Computed values

Y$_{4}$Rh$_{3}$PtSbTe$_{3}$ (R3m), temperature: 300 by Boltzmann equation in r2SCAN+rVV10 => mean lattice thermal conductivity at 300 K by the Boltzmann equation in r2SCAN 3.40 W/(m K), lattice thermal conductivity in its worst direction at 300 K by the Boltzmann equation in r2SCAN 3.36 W/(m K), ratio of the best direction's lattice thermal conductivity to the worst's at 300 K by the Boltzmann equation in r2SCAN 1.04, mean width of the phonons, as a share of their frequency, at 300 K by the Boltzmann equation in r2SCAN 0.88 %, share of the lattice thermal conductivity that is tunnelling between modes at 300 K by the Boltzmann equation in r2SCAN 4.03 %
Ba$_{4}$MnNb$_{3}$O$_{12}$ (barium manganese niobium oxide) (Im-3m) by DFT (r2SCAN) => energy of formation -3.06 eV per atom
Ca3HgTi4O12 (P21/m) by r2SCANh => theoretical band gap 3.54 eV
LuNi2B2C (I4/mmm) by DFT (r2SCAN) => logarithmic mean energy of the phonons that couple in r2SCAN 22.8 meV, London penetration depth without defects in r2SCAN 60 nm, coherence length without defects in r2SCAN 12 nm, spread of the superconducting gap over the Fermi surface in r2SCAN 83 %, product of λ and the phonons' mean square energy in r2SCAN 1617 meV², depairing current density without defects 235 MA/cm²
silicon monoselenide (Cmc2$_{1}$) by DD-RSH-CAM with spin-orbit coupling => theoretical band gap 1.14 eV
NiMn(BO$_{3}$)$_{2}$ (R-3), temperature: 300 by Boltzmann equation in r2SCAN+U => mean width of the phonons, as a share of their frequency, at 300 K by the Boltzmann equation in r2SCAN+U 0.78 %, share of the lattice thermal conductivity that is tunnelling between modes at 300 K by the Boltzmann equation in r2SCAN+U 1.24 %
Mg$_{30}$ZnCrO$_{32}$ (magnesium zinc chromium oxide) (P4/mmm) by r2SCAN+U => bulk modulus 167 GPa
TbB2C2 (P4/mbm) by phonons alone in r2SCAN, at 300 K => mean free path of electrons at 300 K in r2SCAN 10.2 nm
Hf3O (R-3c) by r2SCAN, with independent particles => film's extinction coefficient k at 248 nm 1.89, film's refractive index n at 248 nm 1.77
Pb7Mn2Si6O21 (R3c) by hybrid DFT (HSE06) => theoretical least direct gap 3.96 eV
BiIn2Te4 (I4/m) by derived from Berry phases for the Born charges (r2SCAN+rVV10) => mean Born charge of Bi 3.88 e
Hf$_{2}$B$_{2}$N (R-3m) by DFT (r2SCAN) => density 12.32 g/cm³, energy above competing phases 19 meV/atom, cohesive energy 7.37 eV/atom, states at Fermi level 0.13 per eV per atom
Ga$_{4}$SnSb$_{3}$ (gallium tin antimonide) (I-42m), (111) surface by DFT (r2SCAN) => surface energy 0.62 J/m²
SrGe(BO$_{3}$)$_{2}$ (R-3) by DFT (r2SCAN) (remark: without LO-TO splitting) => top optical phonon 1246 cm⁻¹
Mg$_{3}$VO$_{4}$ (magnesium vanadium oxide) (Pm-3m) by r2SCAN+U => shear modulus 128 GPa, Young's modulus 307 GPa
Nb-Ag compound Nb$_{3}$Ag (Pm-3n), (221) surface by r2SCAN+rVV10 => surface energy 2.47 J/m²
K5SnP3 (P21/c), temperature: 300 by Boltzmann equation in r2SCAN+rVV10 => mean lattice thermal conductivity at 300 K by the Boltzmann equation in r2SCAN 0.64 W/(m K), lattice thermal conductivity in its worst direction at 300 K by the Boltzmann equation in r2SCAN 0.54 W/(m K), ratio of the best direction's lattice thermal conductivity to the worst's at 300 K by the Boltzmann equation in r2SCAN 1.38, mean width of the phonons, as a share of their frequency, in r2SCAN with dispersion forces at 300 K 4.2 %, share of the lattice thermal conductivity that is tunnelling between modes in r2SCAN with dispersion forces at 300 K 40 %
GeAsSe (Pnna) by HSE06+D3 => energy of formation -0.18 eV per atom
LiVO3 (P21/c) by DFT (r2SCAN) => bulk modulus 35 GPa
NaBiW2O8 (P-1) by r2SCAN+rVV10 => bulk modulus 67 GPa
BaLaAlGeO6 (F-43m), (211) surface, another cut by DFT (r2SCAN) (remark: may be polar) => surface energy 2.09 J/m²
ZnGa$_{2}$GeN$_{4}$(001) surface (Pmc2$_{1}$) by DFT (r2SCAN) (remark: may be polar) => surface energy 2.49 J/m²
Os-Ti-Al compound Os$_{2}$TiAl (Fm-3m), gap: HSE06, wavelength: 365, period: 100, width: 30, height: 150 by an index that was given by hand (remark: with an index that was given by hand) => wire-grid extinction ratio at 365 nm 55.7 dB, wire-grid transmittance at 365 nm 58 %, film's refractive index n at 365 nm 3.99, film's extinction coefficient k at 365 nm 2.32
potassium tetratitanate (C2/c), temperature: 300 by Boltzmann equation in r2SCAN+U => mean lattice thermal conductivity in r2SCAN+U at 300 K 1.42 W/(m K), lattice thermal conductivity in its worst direction at 300 K by the Boltzmann equation in r2SCAN+U 0.55 W/(m K), ratio of the best direction's lattice thermal conductivity to the worst's at 300 K by the Boltzmann equation in r2SCAN+U 3.93, mean width of the phonons, as a share of their frequency, at 300 K by the Boltzmann equation in r2SCAN+U 4.20 %, share of the lattice thermal conductivity that is tunnelling between modes at 300 K by the Boltzmann equation in r2SCAN+U 54.00 %
Au-Be compound Au$_{4}$Be$_{3}$ (P4/mmm) by DFT (r2SCAN) => energy above competing phases 36 meV/atom, states at Fermi level 0.24 per eV per atom
CrMnSi$_{4}$ (chromium manganese silicide) (P6$_{2}$22) by DFT (r2SCAN) => density 5.25 g/cm³, energy above competing phases 93 meV/atom, cohesive energy 4.39 eV/atom, states at Fermi level 0.29 per eV per atom
MgTiRuS4 (Imma) by DFT (r2SCAN) => density 3.82 g/cm³, energy above competing phases 130 meV/atom, cohesive energy 4.66 eV/atom, states at Fermi level 0.25 per eV per atom
Na$_{2}$PdH$_{4}$ (sodium palladium hydride) (I4/mmm) by DFT (r2SCAN) => density 2.89 g/cm³, energy above competing phases -20 meV/atom, cohesive energy 2.55 eV/atom
Cs$_{4}$TiSiAs$_{4}$ (I222) by DFT (r2SCAN) => volume 36.5 Å³ per atom
BaLa3LuSi3O13 (P63), temperature: 300 by DFT (r2SCAN) => lattice thermal conductivity in its best direction at 300 K by the Boltzmann equation in r2SCAN 2.45 W/(m K), mean lattice thermal conductivity with one isotope of each element at 300 K by the Boltzmann equation in r2SCAN 2.29 W/(m K), share of the heat-carrying phonons' scattering that is by four-phonon collisions at 300 K by the Boltzmann equation in r2SCAN 8.5 %, free path beyond which half of the heat is carried at 300 K by the Boltzmann equation in r2SCAN 42.5 nm, lattice thermal conductivity along a at 300 K by the Boltzmann equation in r2SCAN 2.19 W/(m K), lattice thermal conductivity along b at 300 K by the Boltzmann equation in r2SCAN 2.19 W/(m K)
PbLuMn2Te8 (P4mm), wavelength: 633, thickness: 10 by PBEsol, from the optical spectrum => plasma energy of the free electrons 4.72 eV
VIrB (vanadium iridium boride) (Pnma) by DFT (PBEsol) => bulk modulus 306 GPa